Computed values

Crystal; Space group; System; Functional; Remark; Result
HfMnAu4; C2/m; strained +3% in shear between [010] and [100]; HISS; -; magnetic moment 0.8 μB/atom
TaCo2P2; P-3m1; -; r2SCAN; without LO-TO splitting; highest-frequency Γ mode without LO–TO splitting 440 cm-1
Zr4Nb4AlGa3; Amm2; -; HSE12s; doubtful: the cell and its end members may not have kept one structure; energy of mixing ΔE_mix (reference states: ZrNbGa and ZrNbAl, both in space group I4/mmm) 0.657 meV/atom
PtCu3; Pm-3m; +2.4% biaxial strain in the (001) plane; AM05; -; minimum optical phonon frequency ω_min at the Γ point (imaginary modes negative) 129.0 cm-1
HfSi6C2Ge5; R3m; -; PBEsol; -; minimum optical phonon frequency ω_min at the Γ point (imaginary modes negative) 29.88 cm-1
D022 niobium trialuminide; -; -1.5% strain along [100], no Poisson relaxation; PET-OMat-S (machine-learned potential); -; minimum optical phonon frequency ω_min at the Γ point (imaginary modes negative) 177.0 cm-1
V4CuGa; Cmmm; -; HSE06; -; E_form 0.0 eV per atom
Ba2CuNiO4; C2/m; -; r2SCAN+rVV10; -; largest local magnetic moment (spin contribution) 0.564 Bohr magnetons
Cs2ScAlTe4; C2; -; SOGGA11; doubtful: it relaxed to a cell whose proportions differ from the given one's by over 8%; mean atomic volume 58 Å³/atom
InGaNBi; P3m1; -; PBEsol; -; electronic density of states near the Fermi level (within about 0.2 eV) 0.269 states/eV per atom
Au3CuAg2; C2/m; uniaxial strain ε = +1.5% along [010]; r2SCAN; -; "unit-cell edge length a 9.038 Å; lattice constant b 4.020 Å; lattice parameter c 5.737 Å; ρ 14.60 g/cm3; avg. NN distance rNN 2.818 Å; shortest Au nearest-neighbour distance 2.809 Å"
CsKNaAs; P-3m1; -; PBEsol; -; incompressibility 13 GPa